DFT-LDA run on tetragonal (P42/nmc) HfO2, clamped to the polar phase's (001) plane at -2% biaxial strain, in its own lowest orientation (remark: not checked against measurements) finished: pseudocubic short-axis length = 4.878 Å, middle pseudocubic lattice parameter = 5.079 Å, longest edge of the pseudocubic cell = 5.122 Å
HSE run on tetragonal (P42/nmc) phase of ZrO2 doped with Ba on 3.12% of cation sites, with 1.56% of the O sites vacant for charge compensation, stress-free, one quasi-random Zr31BaO63 cell (remark: not checked against measurements; the tetragonal cell is distorted, and is tetragonal only on average) finished: pseudocubic short-axis length = 5.113 Å, middle pseudocubic lattice parameter = 5.114 Å, longest edge of the pseudocubic cell = 5.224 Å